{"compound": "Ni5Si2", "space_group": "C2/c", "method": "MACE-MPA-0 (machine-learned potential)", "energy of formation [eV per atom]": -0.45, "experimental value": "Ni5Si2 (P321): formation enthalpy -302 kJ/mol (298 K)"}
{"compound": "Ti6Co5Cu", "space_group": "Immm", "method": "BEEF-vdW", "remark": "doubtful: it includes the strain energy of another functional's geometry", "energy of formation [eV per atom]": -0.30}
{"compound": "HfAu2BaSe4", "space_group": "I222", "method": "hybrid DFT (HSE06)", "energy of formation [eV per atom]": -1.14}
{"compound": "NiMo2", "space_group": "I4/mcm", "method": "PET-OMat-S (machine-learned potential)", "energy of formation [eV per atom]": 0.07}
{"compound": "Mo5Ta2", "space_group": "C2/m", "method": "r²SCAN+rVV10", "energy of formation [eV per atom]": -0.15}
{"compound": "C5H4N2O3Se2", "space_group": "P-1", "method": "r²SCAN+D3(BJ)", "energy of formation [eV per atom]": -0.36}
{"compound": "Rh6CrY", "space_group": "P4/mmm", "method": "hybrid DFT (HSE06)", "energy of formation [eV per atom]": -0.22}
{"compound": "Co5Ge", "space_group": "Cmmm", "method": "MACE-MPA-0 (machine-learned potential)", "energy of formation [eV per atom]": -0.04}
{"compound": "GaCrInF6", "space_group": "C2", "method": "rMS-RPBEl", "remark": "doubtful: it includes the strain energy of another functional's geometry", "energy of formation [eV per atom]": -2.14}
{"compound": "Ga2AlZn3Hf", "space_group": "C2/c", "method": "DFT (r2SCAN)", "energy of formation [eV per atom]": -0.19}
{"compound": "CaPbTe2", "space_group": "P4/mmm", "method": "DFT (PBEsol)", "energy of formation [eV per atom]": -1.01}
{"compound": "SnLi2Ni5", "space_group": "I4/mmm", "method": "DFT (PBEsol)", "energy of formation [eV per atom]": -0.02}
{"compound": "SnCoLa2", "space_group": "Pnma", "method": "DFT (PBEsol)", "energy of formation [eV per atom]": -0.48}
{"compound": "InHf4C2Sb", "space_group": "P-6m2", "method": "SevenNet-l3i5 (machine-learned potential)", "energy of formation [eV per atom]": -0.80}
{"compound": "BiPrSe3", "space_group": "Cmcm", "method": "DFT (PBEsol)", "energy of formation [eV per atom]": -1.08}
{"compound": "Ga2InPdLa", "space_group": "Imm2", "method": "DFT (PBEsol)", "energy of formation [eV per atom]": -0.70}
{"compound": "copper(II) selenide", "space_group": "C2/m", "method": "hybrid DFT (HSE06)", "remark": "doubtful: it includes the strain energy of another functional's geometry", "energy of formation [eV per atom]": -0.12, "experimental value": "CuSe (P63/mmc): formation enthalpy -39.5 kJ/mol (298 K)"}
{"compound": "C7H3F2P", "space_group": "P21/m", "method": "DFT-LDA", "remark": "doubtful: it includes the strain energy of another functional's geometry", "energy of formation [eV per atom]": -0.13}
{"compound": "TiMoPtSi3", "space_group": "Amm2", "method": "OFR2", "remark": "doubtful: it includes the strain energy of another functional's geometry", "energy of formation [eV per atom]": -0.37}
{"compound": "CoNiCu3", "space_group": "Imm2", "method": "PET-OMat-S (machine-learned potential)", "energy of formation [eV per atom]": 0.10}
{"compound": "CdK4AsP", "space_group": "R3m", "method": "DFT (r2SCAN)", "energy of formation [eV per atom]": -0.51}
{"compound": "IrPtBaSi2", "space_group": "I-4m2", "method": "DFT-LDA", "remark": "doubtful: it includes the strain energy of another functional's geometry", "energy of formation [eV per atom]": -0.80}
{"compound": "Zn4HgS5", "space_group": "I-4", "method": "rSCAN", "remark": "doubtful: it includes the strain energy of another functional's geometry", "energy of formation [eV per atom]": -0.85}
{"compound": "Pb3MgS2Se2", "space_group": "R-3m", "method": "hybrid DFT (HSE06)", "remark": "doubtful: it includes the strain energy of another functional's geometry", "energy of formation [eV per atom]": -0.77}